When a (110)-oriented film of InSb (indium(III) antimonide) (about 9 Å thick, with As for the outermost Sb) is calculated with HSE06@PBE, the ionization potential is 5.00 eV.
We ran PBEsol on wurtzite aluminium nitride(11-20) (P63mc) (7.8 Å film) and found that its ionization potential is 5.73 eV. In experiments on AlN (P63mc), the ionisation energy is 9.5 eV (air-exposed epitaxial film, unchanged after sputter and anneal, synchrotron ARUPS).
When a two-dimensional (2D) nanosheet of 2H-WSSe (3 layers) is calculated with LDA (remark: doubtful), the ionization potential is 3.99 eV.
We ran PBEsol on the (10-10) surface of ScIn2Al3N6 (P31m) (4.9 Å film) and found that its ionization potential is 5.18 eV.
We ran revPBE+D3(BJ) on LuLaCO(11-20) (R3m) (3.6 Å film) and found that its ionization potential is 2.12 eV.
We ran PBE on a sheet of SnSeS and found that its ionization potential is 6.07 eV.
When Ge3Sn(11-20) (R3m) (8.5 Å film, hydrogen-capped) is calculated with optB86b-vdW, the ionization potential is 4.63 eV.
We ran r2SCAN on the (11-20) surface of brizziite (sodium metaantimonate) (10.7 Å film) and found that its ionization potential is 7.34 eV.
We ran HSE06@PBE on AuIrRb4C4(11-20) (P-3m1) (5.5 Å film) (remark: doubtful: the k-mesh, or the interpolation on it, may be too coarse) and found that its ionization potential is 1.94 eV.
When rh-indium sesquioxide(0001) (7.3 Å film) is calculated with LDA, the ionization potential is 7.34 eV. In the lab, In2O3 (Ia-3) shows an ionisation energy of 8.15 eV.
When a two-dimensional (2D) nanosheet of GaInSe2 (P3m1) (4 layers) is calculated with PBE+D3(BJ) (remark: doubtful), the ionization potential is 5.59 eV.
We ran LDA on NaNCO(11-20) (R3m) (6.9 Å film) and found that its ionization potential is 6.46 eV.